Computed values

At the DFT (r2SCAN) level, Y6Zn5In (space group Immm) shows a shear modulus of elasticity of 38.7 GPa, a modulus of elasticity in tension of 96.9 GPa, a Poisson coefficient of 0.25, a mass per unit volume of 5.78 g/cm^3, a bulk modulus of 64.8 GPa and an AU of 0.75.